* tetragonal LaRuSi3 (001) (space group I4mm, tetragonal), La-terminated, with Si beneath: r²SCAN work function 2.62 eV
* cubic Mn2Al3 (111) (space group P4_132, cubic), terminated by 3 Al, with 3 Mn beneath: r²SCAN work function 4.14 eV
* tetragonal SrMg2InGe (001) (space group I4mm, tetragonal), terminated by half a layer of Sr, with Ge beneath: r²SCAN work function 2.93 eV
* Fe4Ir (space group I4/m), (100) surface, ending in Fe over Fe and Ir: r²SCAN work function 4.23 eV
* rhombohedral Sc6Mg3O (10-11) (space group R-3m, rhombohedral), O-terminated, with ScMg2 beneath: r²SCAN work function 3.48 eV
* cubic Mn3AlC (100) (space group Pm-3m, cubic), MnAl-terminated, with Mn2C beneath: r²SCAN work function 4.19 eV
* tetragonal La4Sn2O (103) (space group I4/mmm, tetragonal), La-terminated, with Sn beneath: r²SCAN work function 2.33 eV
* orthorhombic Fe3B4 (001) (space group Immm, orthorhombic), Fe-terminated, with B beneath: r²SCAN work function 4.13 eV